Computed values

Compound, Case, Method, Remark, Result
gas-phase protonolysis MoO2Cl2 + CH3C(O)OH → MoO2(CH3C(O)O)Cl + HCl, -, transition-state theory with Eckart tunneling on r2SCAN-D4//ωB97X-D3(BJ), the same calculation in ωB97M-V missed its lab check on rates, log₁₀ of the second-order rate constant (cm³ molecule⁻¹ s⁻¹) in the infinite-pressure limit at 100 °C -17.1; log₁₀ of the second-order rate constant (cm³ molecule⁻¹ s⁻¹) in the infinite-pressure limit at 200 °C -16.6; log₁₀ of the second-order rate constant (cm³ molecule⁻¹ s⁻¹) in the infinite-pressure limit at 300 °C -16.3; log₁₀ of the second-order rate constant (cm³ molecule⁻¹ s⁻¹) in the infinite-pressure limit at 400 °C -16.1
gas-phase ligand exchange between GeH2(CH3)2 and Al(CH3)3 to form GeH(CH3)3 and AlH(CH3)2, -, transition-state theory with Eckart tunneling on ωB97M-V//ωB97X-D3(BJ), not checked against measurements, log₁₀ of the second-order rate constant (cm³ molecule⁻¹ s⁻¹) in the infinite-pressure limit at 100 °C -29.1; log₁₀ of the second-order rate constant (cm³ molecule⁻¹ s⁻¹) in the infinite-pressure limit at 200 °C -26.1; log₁₀ of the second-order rate constant (cm³ molecule⁻¹ s⁻¹) in the infinite-pressure limit at 300 °C -24.1; log₁₀ of the second-order rate constant (cm³ molecule⁻¹ s⁻¹) in the infinite-pressure limit at 400 °C -22.7
the gas-phase addition WOF4 + BCl3 → W(BCl2O)ClF4, -, transition-state theory with Eckart tunneling on r2SCAN-D4//ωB97X-D3(BJ), not checked against measurements; may be far slower at low pressure, log₁₀ of the second-order rate constant (cm³ molecule⁻¹ s⁻¹) in the infinite-pressure limit at 100 °C -21.4; log₁₀ of the second-order rate constant (cm³ molecule⁻¹ s⁻¹) in the infinite-pressure limit at 200 °C -20.0; log₁₀ of the second-order rate constant (cm³ molecule⁻¹ s⁻¹) in the infinite-pressure limit at 300 °C -19.0; log₁₀ of the second-order rate constant (cm³ molecule⁻¹ s⁻¹) in the infinite-pressure limit at 400 °C -18.3
reaction of GeH4 with HBr to form GeH3Br and H2 in the gas phase, -, transition-state theory with Eckart tunneling on PBE0-D3(BJ)//ωB97X-D3(BJ), the same calculation in ωB97M-V missed its lab check on rates, log₁₀ of the second-order rate constant (cm³ molecule⁻¹ s⁻¹) in the infinite-pressure limit at 100 °C -32.3; log₁₀ of the second-order rate constant (cm³ molecule⁻¹ s⁻¹) in the infinite-pressure limit at 200 °C -27.9; log₁₀ of the second-order rate constant (cm³ molecule⁻¹ s⁻¹) in the infinite-pressure limit at 300 °C -25.0; log₁₀ of the second-order rate constant (cm³ molecule⁻¹ s⁻¹) in the infinite-pressure limit at 400 °C -22.9
the gas-phase abstraction MoH2(EtCp)2 + H → MoH2(cyclo[C(CH2CH2)CHCHCHCH])(EtCp) + H2, -, transition-state theory with Eckart tunneling on PBE0-D3(BJ)//ωB97X-D3(BJ), not checked against measurements, log₁₀ of the second-order rate constant (cm³ molecule⁻¹ s⁻¹) in the infinite-pressure limit at 100 °C -14.3; log₁₀ of the second-order rate constant (cm³ molecule⁻¹ s⁻¹) in the infinite-pressure limit at 200 °C -13.6; log₁₀ of the second-order rate constant (cm³ molecule⁻¹ s⁻¹) in the infinite-pressure limit at 300 °C -13.1; log₁₀ of the second-order rate constant (cm³ molecule⁻¹ s⁻¹) in the infinite-pressure limit at 400 °C -12.7
oxidative addition reaction RuCl2(CO)2 + SiH2Cl2 → Ru(SiH2Cl)Cl3(CO)2 in the gas phase, -, transition-state theory with Eckart tunneling on PBE0-D3(BJ)//ωB97X-D3(BJ) (ωB97X-V for some structures), "the same calculation in ωB97M-V missed its lab check on rates; a lower saddle may exist; needs a change of spin, so may be far slower; may be far slower at low pressure; a path in another spin may be far faster", base-10 logarithm of the bimolecular rate constant in cm³ molecule⁻¹ s⁻¹ for the triplet path at 100 °C in the high-pressure limit -35.2; base-10 logarithm of the bimolecular rate constant in cm³ molecule⁻¹ s⁻¹ for the triplet path at 200 °C in the high-pressure limit -30.8; base-10 logarithm of the bimolecular rate constant in cm³ molecule⁻¹ s⁻¹ for the triplet path at 300 °C in the high-pressure limit -27.8; base-10 logarithm of the bimolecular rate constant in cm³ molecule⁻¹ s⁻¹ for the triplet path at 400 °C in the high-pressure limit -25.8
formation of Sn(N(CH3)2)3(SiH3) and HN(CH3)2 from Sn(N(CH3)2)4 and SiH4 in the gas phase, -, transition-state theory with Eckart tunneling on PW6B95-D3(BJ)//ωB97X-D3(BJ), not checked against measurements, log₁₀ of the second-order rate constant (cm³ molecule⁻¹ s⁻¹) in the infinite-pressure limit at 100 °C -27.9; log₁₀ of the second-order rate constant (cm³ molecule⁻¹ s⁻¹) in the infinite-pressure limit at 200 °C -24.5; log₁₀ of the second-order rate constant (cm³ molecule⁻¹ s⁻¹) in the infinite-pressure limit at 300 °C -22.3; log₁₀ of the second-order rate constant (cm³ molecule⁻¹ s⁻¹) in the infinite-pressure limit at 400 °C -20.7
the gas-phase protolysis TiCl4 + CH3OH → Ti(CH3O)Cl3 + HCl, -, transition-state theory with Eckart tunneling on CCSD(T)//ωB97X-D3(BJ), "the same calculation in ωB97M-V missed its lab check on rates; its basis overbinds saddles with such heavy atoms, so the barrier is probably too low", log₁₀ of the second-order rate constant (cm³ molecule⁻¹ s⁻¹) in the infinite-pressure limit at 400 °C -15.5
gas-phase ligand exchange Sc(MeCp)3 + AlCl3 → Sc(MeCp)2Cl + Al(MeCp)Cl2, -, transition-state theory with Eckart tunneling on r2SCAN-D4//ωB97X-D3(BJ), "not checked against measurements; in ωB97M-V at 300 °C it's limited by collisions, so only an upper bound; overstated, as the saddle lies below the reactants", log₁₀ of the second-order rate constant (cm³ molecule⁻¹ s⁻¹) in the infinite-pressure limit at 100 °C -9.6; log₁₀ of the second-order rate constant (cm³ molecule⁻¹ s⁻¹) in the infinite-pressure limit at 200 °C -9.6; log₁₀ of the second-order rate constant (cm³ molecule⁻¹ s⁻¹) in the infinite-pressure limit at 300 °C -9.6; log₁₀ of the second-order rate constant (cm³ molecule⁻¹ s⁻¹) in the infinite-pressure limit at 400 °C -9.6
formation of Al(C2H4)(C2H5)2 and H2 from Al(C2H5)3 and a free H atom via gas-phase abstraction, -, transition-state theory with Eckart tunneling on ωB97M-V//ωB97X-D3(BJ), -, log₁₀ of the second-order rate constant (cm³ molecule⁻¹ s⁻¹) in the infinite-pressure limit at 100 °C -12.8; log₁₀ of the second-order rate constant (cm³ molecule⁻¹ s⁻¹) in the infinite-pressure limit at 200 °C -12.4; log₁₀ of the second-order rate constant (cm³ molecule⁻¹ s⁻¹) in the infinite-pressure limit at 300 °C -12.1; log₁₀ of the second-order rate constant (cm³ molecule⁻¹ s⁻¹) in the infinite-pressure limit at 400 °C -11.9
gas-phase insertion reaction of SiHCl with SiCl4 giving SiHCl2SiCl3, -, transition-state theory with Eckart tunneling on PBE0-D3(BJ)//ωB97X-D3(BJ), the same calculation in ωB97M-V missed its lab check on rates; may be far slower at low pressure, log₁₀ of the second-order rate constant (cm³ molecule⁻¹ s⁻¹) in the infinite-pressure limit at 100 °C -13.9; log₁₀ of the second-order rate constant (cm³ molecule⁻¹ s⁻¹) in the infinite-pressure limit at 200 °C -14.0; log₁₀ of the second-order rate constant (cm³ molecule⁻¹ s⁻¹) in the infinite-pressure limit at 300 °C -13.9; log₁₀ of the second-order rate constant (cm³ molecule⁻¹ s⁻¹) in the infinite-pressure limit at 400 °C -13.9
gas-phase oxygen transfer Ir(hfac)(CO)2 + N2O → IrO(hfac)(CO)2 + N2, hfac: hexafluoroacetylacetonate, transition-state theory with Eckart tunneling on ωB97M-V//ωB97X-D3(BJ), this method missed its lab check on rates; a far lower saddle may exist, log₁₀ of the second-order rate constant (cm³ molecule⁻¹ s⁻¹) in the infinite-pressure limit at 100 °C -38.7; log₁₀ of the second-order rate constant (cm³ molecule⁻¹ s⁻¹) in the infinite-pressure limit at 200 °C -33.3; log₁₀ of the second-order rate constant (cm³ molecule⁻¹ s⁻¹) in the infinite-pressure limit at 300 °C -29.8; log₁₀ of the second-order rate constant (cm³ molecule⁻¹ s⁻¹) in the infinite-pressure limit at 400 °C -27.3
gas-phase protolysis MoH2(EtCp)2 + HCOOH → MoH2(EtCp)(HCOO) + EtCpH, EtCpH: 1-ethylcyclopentadiene, transition-state theory with Eckart tunneling on r2SCAN-D4//ωB97X-D3(BJ), the same calculation in ωB97M-V missed its lab check on rates, log₁₀ of the second-order rate constant (cm³ molecule⁻¹ s⁻¹) in the infinite-pressure limit at 100 °C -31.4; log₁₀ of the second-order rate constant (cm³ molecule⁻¹ s⁻¹) in the infinite-pressure limit at 200 °C -28.0; log₁₀ of the second-order rate constant (cm³ molecule⁻¹ s⁻¹) in the infinite-pressure limit at 300 °C -25.7; log₁₀ of the second-order rate constant (cm³ molecule⁻¹ s⁻¹) in the infinite-pressure limit at 400 °C -24.1
the gas-phase silylation InCl3 + Si2Cl6 → In(SiCl3)Cl2 + SiCl4, -, transition-state theory with Eckart tunneling on r2SCAN-D4//ωB97X-D3(BJ), not checked against measurements, log₁₀ of the second-order rate constant (cm³ molecule⁻¹ s⁻¹) in the infinite-pressure limit at 100 °C -34.5; log₁₀ of the second-order rate constant (cm³ molecule⁻¹ s⁻¹) in the infinite-pressure limit at 200 °C -30.5; log₁₀ of the second-order rate constant (cm³ molecule⁻¹ s⁻¹) in the infinite-pressure limit at 300 °C -27.8; log₁₀ of the second-order rate constant (cm³ molecule⁻¹ s⁻¹) in the infinite-pressure limit at 400 °C -26.0
gas-phase formation of BBr2SiCl3 and SiBrCl3 from BBr3 and Si2Cl6 by silylation, -, transition-state theory with Eckart tunneling on PW6B95-D3(BJ)//ωB97X-D3(BJ), not checked against measurements, log₁₀ of the second-order rate constant (cm³ molecule⁻¹ s⁻¹) in the infinite-pressure limit at 100 °C -46.2; log₁₀ of the second-order rate constant (cm³ molecule⁻¹ s⁻¹) in the infinite-pressure limit at 200 °C -39.8; log₁₀ of the second-order rate constant (cm³ molecule⁻¹ s⁻¹) in the infinite-pressure limit at 300 °C -35.6; log₁₀ of the second-order rate constant (cm³ molecule⁻¹ s⁻¹) in the infinite-pressure limit at 400 °C -32.6
reaction of TaBr2F3 with HF to form TaBrF4 and HBr in the gas phase, -, transition-state theory with Eckart tunneling on CCSD(T)//ωB97X-D3(BJ), "the same calculation in ωB97M-V missed its lab check on rates; overstated, as the saddle lies below the reactants; its basis overbinds saddles with such heavy atoms, so the barrier is probably too low", log₁₀ of the second-order rate constant (cm³ molecule⁻¹ s⁻¹) in the infinite-pressure limit at 100 °C -12.5; log₁₀ of the second-order rate constant (cm³ molecule⁻¹ s⁻¹) in the infinite-pressure limit at 200 °C -12.6; log₁₀ of the second-order rate constant (cm³ molecule⁻¹ s⁻¹) in the infinite-pressure limit at 300 °C -12.7; log₁₀ of the second-order rate constant (cm³ molecule⁻¹ s⁻¹) in the infinite-pressure limit at 400 °C -12.7